Calculated properties

formula	space group	functional	softest optical mode frequency at q = 0 (negative if unstable) [cm^-1]
fluorite-type PtGa₂	Fm-3m, cubic	PBE	155.4
monoclinic Fe₃CoMn₃	Cm, monoclinic	PET-OMat-S (machine-learned potential)	148.6